Simulation summary

Crystal; System; Functional; Remark; Result
isolated neutral Al–S atom pair; lowest electronic state obtained, classical binary collision, repulsive part of the potential only, energy in the centre-of-mass frame; scalar-relativistic Hartree-Fock; not checked against measurements; "momentum-transfer cross section at 100 eV 2.92 Å²; momentum-transfer cross section at 300 eV 1.52 Å²; momentum-transfer cross section at 1000 eV 0.700 Å²; momentum-transfer cross section at 3000 eV 0.281 Å²"
pair of neutral Ag atoms in vacuum; lowest electronic state obtained, classical binary collision, repulsive part of the potential only, energy in the centre-of-mass frame; scalar-relativistic CCSD(T); not checked against measurements; momentum-transfer cross section at 100 eV 5.27 Å²
isolated neutral Kr–Hf atom pair; lowest electronic state obtained, classical binary collision, repulsive part of the potential only, energy in the centre-of-mass frame; scalar-relativistic ωB97M-V; not checked against measurements; "momentum-transfer cross section at 100 eV 5.14 Å²; momentum-transfer cross section at 300 eV 3.20 Å²; momentum-transfer cross section at 1000 eV 1.77 Å²; momentum-transfer cross section at 3000 eV 0.983 Å²"
isolated neutral W–Bi atom pair; lowest electronic state obtained, classical binary collision, repulsive part of the potential only, energy in the centre-of-mass frame; scalar-relativistic ωB97M-V; not checked against measurements; "momentum-transfer cross section at 100 eV 6.13 Å²; momentum-transfer cross section at 300 eV 3.98 Å²; momentum-transfer cross section at 1000 eV 2.33 Å²; momentum-transfer cross section at 3000 eV 1.35 Å²"
pair of neutral Ni atoms in vacuum; lowest electronic state obtained, classical binary collision, repulsive part of the potential only, energy in the centre-of-mass frame; scalar-relativistic CCSD(T); "not checked against measurements; a point of its curve is missing; less sure, as one determinant describes the pair poorly"; "momentum-transfer cross section at 100 eV 3.25 Å²; momentum-transfer cross section at 300 eV 2.03 Å²; momentum-transfer cross section at 1000 eV 1.08 Å²; momentum-transfer cross section at 3000 eV 0.572 Å²"
an isolated pair of neutral Ne and Cr atoms; lowest electronic state found, classical scattering by the repulsive part of the potential, by centre-of-mass energy; scalar-relativistic MP2; not checked against measurements; "momentum-transfer cross section at 100 eV 2.59 Å²; momentum-transfer cross section at 300 eV 1.36 Å²; momentum-transfer cross section at 1000 eV 0.654 Å²; momentum-transfer cross section at 3000 eV 0.290 Å²"
isolated neutral Nb–Tl atom pair; lowest electronic state obtained, classical binary collision, repulsive part of the potential only, energy in the centre-of-mass frame; scalar-relativistic ωB97M-V; not checked against measurements; "momentum-transfer cross section at 100 eV 5.63 Å²; momentum-transfer cross section at 300 eV 3.58 Å²; momentum-transfer cross section at 1000 eV 2.06 Å²; momentum-transfer cross section at 3000 eV 1.15 Å²"
isolated neutral Se–Xe atom pair; lowest electronic state obtained, classical binary collision, repulsive part of the potential only, energy in the centre-of-mass frame; scalar-relativistic ωB97M-V; not checked against measurements; "momentum-transfer cross section at 100 eV 5.36 Å²; momentum-transfer cross section at 300 eV 3.29 Å²; momentum-transfer cross section at 1000 eV 1.79 Å²; momentum-transfer cross section at 3000 eV 0.932 Å²"
isolated neutral Ti–Mo atom pair; lowest electronic state obtained, classical binary collision, repulsive part of the potential only, energy in the centre-of-mass frame; scalar-relativistic CCSD(T); not checked against measurements; "momentum-transfer cross section at 100 eV 3.63 Å²; momentum-transfer cross section at 300 eV 2.37 Å²; momentum-transfer cross section at 1000 eV 1.33 Å²; momentum-transfer cross section at 3000 eV 0.666 Å²"
isolated neutral V–I atom pair; lowest electronic state obtained, classical binary collision, repulsive part of the potential only, energy in the centre-of-mass frame; scalar-relativistic MP2; not checked against measurements; "momentum-transfer cross section at 100 eV 4.74 Å²; momentum-transfer cross section at 300 eV 2.90 Å²; momentum-transfer cross section at 1000 eV 1.49 Å²; momentum-transfer cross section at 3000 eV 0.770 Å²"
isolated neutral Sn–Bi atom pair; lowest electronic state obtained, classical binary collision, repulsive part of the potential only, energy in the centre-of-mass frame; scalar-relativistic PBE0; not checked against measurements; "momentum-transfer cross section at 100 eV 5.98 Å²; momentum-transfer cross section at 300 eV 3.97 Å²; momentum-transfer cross section at 1000 eV 2.32 Å²; momentum-transfer cross section at 3000 eV 1.30 Å²"
isolated neutral Sb–Re atom pair; lowest electronic state obtained, classical binary collision, repulsive part of the potential only, energy in the centre-of-mass frame; scalar-relativistic r2SCAN; not checked against measurements; "momentum-transfer cross section at 100 eV 5.68 Å²; momentum-transfer cross section at 300 eV 3.68 Å²; momentum-transfer cross section at 1000 eV 2.11 Å²; momentum-transfer cross section at 3000 eV 1.19 Å²"
isolated neutral Ne–Pt atom pair; lowest electronic state obtained, classical binary collision, repulsive part of the potential only, energy in the centre-of-mass frame; scalar-relativistic LDA; not checked against measurements; "momentum-transfer cross section at 100 eV 3.37 Å²; momentum-transfer cross section at 300 eV 2.07 Å²; momentum-transfer cross section at 1000 eV 1.08 Å²; momentum-transfer cross section at 3000 eV 0.539 Å²"
isolated neutral Co–Tc atom pair; lowest electronic state obtained, classical binary collision, repulsive part of the potential only, energy in the centre-of-mass frame; scalar-relativistic r2SCAN; not checked against measurements; "momentum-transfer cross section at 100 eV 3.61 Å²; momentum-transfer cross section at 300 eV 2.36 Å²; momentum-transfer cross section at 1000 eV 1.36 Å²; momentum-transfer cross section at 3000 eV 0.733 Å²"
isolated neutral Na–Re atom pair; lowest electronic state obtained, classical binary collision, repulsive part of the potential only, energy in the centre-of-mass frame; scalar-relativistic r2SCAN; not checked against measurements; "momentum-transfer cross section at 100 eV 3.63 Å²; momentum-transfer cross section at 300 eV 2.14 Å²; momentum-transfer cross section at 1000 eV 1.10 Å²; momentum-transfer cross section at 3000 eV 0.553 Å²"
isolated neutral Co–Se atom pair; lowest electronic state obtained, classical binary collision, repulsive part of the potential only, energy in the centre-of-mass frame; scalar-relativistic Hartree-Fock; not checked against measurements; "momentum-transfer cross section at 100 eV 3.74 Å²; momentum-transfer cross section at 300 eV 2.33 Å²; momentum-transfer cross section at 1000 eV 1.26 Å²; momentum-transfer cross section at 3000 eV 0.632 Å²"
isolated neutral Tc–Hf atom pair; lowest electronic state obtained, classical binary collision, repulsive part of the potential only, energy in the centre-of-mass frame; scalar-relativistic r2SCAN; not checked against measurements; "momentum-transfer cross section at 100 eV 4.57 Å²; momentum-transfer cross section at 300 eV 3.13 Å²; momentum-transfer cross section at 1000 eV 1.88 Å²; momentum-transfer cross section at 3000 eV 1.06 Å²"
isolated neutral Mn–Zn atom pair; lowest electronic state obtained, classical binary collision, repulsive part of the potential only, energy in the centre-of-mass frame; scalar-relativistic MP2; "not checked against measurements; less sure, as one determinant describes the pair poorly"; "momentum-transfer cross section at 100 eV 3.47 Å²; momentum-transfer cross section at 300 eV 2.08 Å²; momentum-transfer cross section at 1000 eV 1.08 Å²; momentum-transfer cross section at 3000 eV 0.569 Å²"
isolated neutral N–Br atom pair; lowest electronic state obtained, classical binary collision, repulsive part of the potential only, energy in the centre-of-mass frame; scalar-relativistic ωB97M-V; not checked against measurements; "momentum-transfer cross section at 100 eV 2.52 Å²; momentum-transfer cross section at 300 eV 1.47 Å²; momentum-transfer cross section at 1000 eV 0.669 Å²; momentum-transfer cross section at 3000 eV 0.292 Å²"
isolated neutral Ge–Pt atom pair; lowest electronic state obtained, classical binary collision, repulsive part of the potential only, energy in the centre-of-mass frame; scalar-relativistic PBE0; not checked against measurements; "momentum-transfer cross section at 100 eV 4.64 Å²; momentum-transfer cross section at 300 eV 3.06 Å²; momentum-transfer cross section at 1000 eV 1.73 Å²; momentum-transfer cross section at 3000 eV 0.968 Å²"
isolated neutral Sb–Au atom pair; lowest electronic state obtained, classical binary collision, repulsive part of the potential only, energy in the centre-of-mass frame; scalar-relativistic CCSD(T); not checked against measurements; "momentum-transfer cross section at 100 eV 5.79 Å²; momentum-transfer cross section at 300 eV 3.86 Å²"
isolated neutral In–Sn atom pair; lowest electronic state obtained, classical binary collision, repulsive part of the potential only, energy in the centre-of-mass frame; scalar-relativistic CCSD(T); not checked against measurements; momentum-transfer cross section at 100 eV 5.45 Å²
isolated neutral Rb–Ta atom pair; lowest electronic state obtained, classical binary collision, repulsive part of the potential only, energy in the centre-of-mass frame; scalar-relativistic r2SCAN; not checked against measurements; "momentum-transfer cross section at 100 eV 5.13 Å²; momentum-transfer cross section at 300 eV 3.24 Å²; momentum-transfer cross section at 1000 eV 1.81 Å²; momentum-transfer cross section at 3000 eV 1.00 Å²"
isolated neutral Kr–Tc atom pair; lowest electronic state obtained, classical binary collision, repulsive part of the potential only, energy in the centre-of-mass frame; scalar-relativistic r2SCAN; not checked against measurements; "momentum-transfer cross section at 100 eV 4.78 Å²; momentum-transfer cross section at 300 eV 3.02 Å²; momentum-transfer cross section at 1000 eV 1.63 Å²; momentum-transfer cross section at 3000 eV 0.849 Å²"
isolated neutral Si–Pd atom pair; lowest electronic state obtained, classical binary collision, repulsive part of the potential only, energy in the centre-of-mass frame; scalar-relativistic MP2; "not checked against measurements; less sure, as one determinant describes the pair poorly"; "momentum-transfer cross section at 300 eV 2.27 Å²; momentum-transfer cross section at 1000 eV 1.15 Å²; momentum-transfer cross section at 3000 eV 0.553 Å²"
an isolated pair of neutral S and Bi atoms; lowest electronic state found, classical scattering by the repulsive part of the potential, by centre-of-mass energy; scalar-relativistic r2SCAN; not checked against measurements; "momentum-transfer cross section at 100 eV 4.67 Å²; momentum-transfer cross section at 300 eV 2.83 Å²; momentum-transfer cross section at 1000 eV 1.51 Å²; momentum-transfer cross section at 3000 eV 0.762 Å²"
isolated neutral Cl–Sb atom pair; lowest electronic state obtained, classical binary collision, repulsive part of the potential only, energy in the centre-of-mass frame; scalar-relativistic r2SCAN; not checked against measurements; "momentum-transfer cross section at 100 eV 4.48 Å²; momentum-transfer cross section at 300 eV 2.65 Å²; momentum-transfer cross section at 1000 eV 1.37 Å²; momentum-transfer cross section at 3000 eV 0.660 Å²"
an isolated pair of neutral C and Os atoms; lowest electronic state found, classical scattering by the repulsive part of the potential, by centre-of-mass energy; scalar-relativistic MP2; "not checked against measurements; less sure, as one determinant describes the pair poorly"; "momentum-transfer cross section at 300 eV 1.58 Å²; momentum-transfer cross section at 1000 eV 0.800 Å²; momentum-transfer cross section at 3000 eV 0.376 Å²"
isolated neutral Ne–Zr atom pair; lowest electronic state obtained, classical binary collision, repulsive part of the potential only, energy in the centre-of-mass frame; scalar-relativistic LDA; not checked against measurements; "momentum-transfer cross section at 100 eV 3.04 Å²; momentum-transfer cross section at 300 eV 1.76 Å²; momentum-transfer cross section at 1000 eV 0.892 Å²; momentum-transfer cross section at 3000 eV 0.406 Å²"
an isolated pair of neutral Ar and Cu atoms; lowest electronic state found, classical scattering by the repulsive part of the potential, by centre-of-mass energy; scalar-relativistic r2SCAN; not checked against measurements; "momentum-transfer cross section at 100 eV 3.14 Å²; momentum-transfer cross section at 300 eV 1.85 Å²; momentum-transfer cross section at 1000 eV 0.987 Å²; momentum-transfer cross section at 3000 eV 0.476 Å²"
isolated neutral V–Pt atom pair; lowest electronic state obtained, classical binary collision, repulsive part of the potential only, energy in the centre-of-mass frame; scalar-relativistic ωB97M-V; not checked against measurements; "momentum-transfer cross section at 100 eV 4.12 Å²; momentum-transfer cross section at 300 eV 2.70 Å²; momentum-transfer cross section at 1000 eV 1.56 Å²; momentum-transfer cross section at 3000 eV 0.848 Å²"
an isolated pair of neutral Cd and Re atoms; lowest electronic state found, classical scattering by the repulsive part of the potential, by centre-of-mass energy; scalar-relativistic ωB97M-V; not checked against measurements; "momentum-transfer cross section at 100 eV 5.43 Å²; momentum-transfer cross section at 300 eV 3.48 Å²; momentum-transfer cross section at 1000 eV 2.04 Å²; momentum-transfer cross section at 3000 eV 1.15 Å²"